{"formula": "wurtzite ZnO", "case": "nearest-neighbor Mg_{Zn}–V_{Zn} pair, charge -1, spin 1/2, about Cs symmetry, nucleus: Zn with 4 O at 1.92 to 2.01 Å, 2.01 Å from the atom with the most spin", "xc": "DFT-HSE06", "remark": "the isotropic part lacks core polarization", "isotropic ⁶⁷Zn hyperfine coupling a [MHz]": -17.5, "axial ⁶⁷Zn hyperfine coupling b (A∥ = a + 2b) [MHz]": 2.17}
{"formula": "amorphous InGaZnO4", "case": "Zn atom (with a share of the trapped electrons; neighbours O at 1.91 and 1.93 Å; nearest metal In at 2.62 Å; 4.95 Å from the defect) at interstitial H (charge -1; as a hydroxyl; nearest metals In at 2.6 Å, Zn at 2.6 Å, Ga at 2.7 Å, Ga at 2.8 Å and In at 3.0 Å)", "xc": "LAK ΔSCF on r2SCAN geometries", "remark": "not checked against measurements; a learned potential made the glass; metals trap two of the electrons, and in HSE06 such forms are almost never as stable as charge +1; includes a lasting rearrangement of the glass; without the cell's charged background, about 0.2 eV higher per unit of positive charge", "core-level Zn 2p binding-energy shift (relative to its element's mean in the defect-free film) [eV]": 0.21}
{"formula": "the reaction Al(N(CH3)2)(C2H5)* → Al(N(CH3)2)* + C2H5* on Al-terminated Al3Ta(110)", "xc": "harmonic transition-state theory on optB88-vdW//rev-vdW-DF2", "remark": "the same calculation in rev-vdW-DF2 missed its lab check on barriers; the saddle has no imaginary mode on a rigid slab", "log10 of the forward rate constant in s⁻¹ (200 °C)": 3.0, "log10 of the forward rate constant in s⁻¹ (300 °C)": 4.9, "log10 of the forward rate constant in s⁻¹ (400 °C)": 6.2, "log10 of the backward rate constant in s⁻¹ (300 °C, per site at unit coverages)": 11.7}
{"formula": "hydroxylated α-Al2O3(0001) surface with 15.3 bridging OH groups per nm²", "case": "Cl atom (bonded to Zr; accepting an H bond from O; one of 4 alike) of intact adsorbed ZrCl4, coverage 0.73 × 10¹⁴ cm⁻²", "xc": "r2SCAN on r2SCAN+rVV10 geometries", "Bader charge of Cl (ground state) [e]": -0.66, "Bader charge of Cl (with the core hole, counting its charge) [e]": 0.05, "adsorbate's gain of Bader electrons with the core hole (which overstates the charge transfer)": 0.16, "range of the initial-state Cl 2p3/2 shifts over the like atoms (highest less lowest) [eV]": 0.14}
{"formula": "Mo(C2H5)Cl3* → Mo(C2H4)Cl3* + H* on Mo(110)", "xc": "harmonic transition-state theory on RPBE//rev-vdW-DF2", "remark": "a bond is so stretched that an adsorbate may be little more than its pieces", "log10 of the forward rate constant in s⁻¹ (200 °C)": 5.5, "log10 of the forward rate constant in s⁻¹ (300 °C)": 6.8, "log10 of the forward rate constant in s⁻¹ (400 °C)": 7.7}
{"formula": "free-standing (101) slab of tetragonal (P42/nmc) ZrO2 with 2 cation layers", "case": "4 oxygen per 45 Å² of each face exchanged for 2 fluorine apiece, indices for lattice parameters 3.6, 3.6 and 5.2 Å", "xc": "r2SCAN+rVV10", "remark": "not checked against measurements; the film left that phase as it relaxed, and what it became depends on the search; the phase may yet survive in DFT", "change from the bulk in the spacing between cation layers 1 and 2 (counted from the surface, mean of both faces) [%]": 25.8}
{"formula": "4-atom Pd cluster on the bare TiN(100) surface", "case": "before reaction with the surface", "xc": "r2SCAN+rVV10", "remark": "this method missed its lab check", "energy of the heaped or upright form less the flat-lying form [eV]": -0.26}
{"formula": "one additional O atom incorporated in an amorphous Ta50Si20N30 matrix", "case": "mean over cells, most stable site half filled in equilibrium with ideal triplet O2 gas", "xc": "DFT-r2SCAN", "remark": "not checked against measurements; the glass itself settled at a site, which makes this unsure; a learned potential made the glass", "log10 of the gas pressure in bar (25 °C)": -107.5, "log10 of the gas pressure in bar (100 °C)": -84.0, "log10 of the gas pressure in bar (400 °C)": -42.4}
{"formula": "Si–N bond-breaking reaction between H2PO4⁻ and a cluster mimicking silicon nitride (SiF3-NHSiH3) under aqueous conditions", "case": "3 additional explicit water molecules, 1 M etchant, associative mechanism", "xc": "r2SCAN-D4/SMD//B3LYP-D4", "remark": "this method missed its lab check; the change with temperature is unreliable; ωB97M-V's Si-N barriers are far below those from measured etch rates", "log10 of the Eyring rate per bond in s⁻¹ (80 °C, 1 mol/L of etchant)": 7.8, "log10 of the Eyring rate per bond in s⁻¹ (160 °C, 1 mol/L of etchant)": 7.5}
{"formula": "methylated amorphous SiO2 (a model of SiOCH), with 2.8 Si-CH3 and 1.4 OH per nm²", "case": "tricarbonyl(2,3-dimethylbutadiene)ruthenium adsorbed on a full inhibitor layer of acetic acid (bound by AcOH + OH* → C2H3O2* + H2O; 0.7 per nm²), 1.45 nm² cell, gas at 10 Pa", "xc": "transition-state theory on r2SCAN+rVV10", "remark": "not checked against measurements; one patch of a glass that a learned potential made; the slab may have a lower form; with estimated vibrations", "log10 of the equilibrium fractional coverage by the intact molecule, ignoring reactions (250 °C)": -9.7}
{"formula": "RuF⁺ + OH + 2e⁻ channel in electron ionization of gas-phase RuF(OH)", "xc": "ωB97M-V//ωB97X-D3(BJ)", "remark": "not checked against measurements", "thermochemical threshold energy at 0 K [eV]": 12.25}
{"formula": "bare Pt(111) surface", "case": "reaction SiMe2(NMe2)2 → SiMe2(NMe2)* + NMe2* (SiMe2(NMe2)2 = bis(dimethylamino)dimethylsilane), lateral cell area: 1.07 nm²", "xc": "r2SCAN+rVV10", "remark": "this method missed its lab check on barriers; its electronic state is in doubt", "activation barrier (from the adsorbed state) [eV]": 1.01, "transition-state energy (relative to the separated reactants) [eV]": -1.06}
{"formula": "diamond cubic Si", "sg": "Fd-3m", "case": "interstitial Tc, charge 0, spin 1/2, about D2d symmetry, nucleus: Si with 4 Si at 2.35 to 2.36 Å, 4.52 Å from the atom with the most spin, mean of 8 alike", "xc": "DFT-HSE06", "remark": "sensitive to the k-mesh; the isotropic part lacks core polarization", "principal ²⁹Si hyperfine value (smallest in size) [MHz]": -16.7, "principal ²⁹Si hyperfine value (middle in size) [MHz]": -17.3, "principal ²⁹Si hyperfine value (largest in size) [MHz]": -19.3}
{"formula": "the gas-phase dissociation TaF4(OiPr)⁺ → TaF3(OiPr) + F⁺", "xc": "ωB97M-V//ωB97X-D3(BJ)", "remark": "not checked against measurements", "dissociation energy at 0 K [eV]": 13.30}
{"formula": "HCOOH/Ir(111)", "xc": "optB88-vdW//rev-vdW-DF2", "remark": "the same calculation in rev-vdW-DF2 missed its lab check", "adsorption energy (negative if bound) [eV]": -0.75, "formation energy (against H2O(g), CH4(g) and H2(g)) [eV]": 1.15}
{"formula": "the gas-phase dissociation AlMe(iPr)⁻ → AlMe + iPr⁻", "xc": "ωB97M-V//ωB97X-D3(BJ)", "remark": "not checked against measurements", "dissociation energy at 0 K [eV]": 2.60}